Computed values

At the LDA level, InGaAl₂Sb₂As₂ in Cm (remark: doubtful: it includes the strain energy of another functional's geometry) shows a formation energy from the elements of -0.2 eV per atom.
According to MS1, Ba₄Au₂AsP in P2/m has a formation energy from the elements of -1.0 eV per atom.